Computed values

## tetragonal SmBiO2Br2 (P4mm, #99), superlattice, 1/1 stacking
LDA (VWN) results
total magnetic moment per atom: 0.83 μB per atom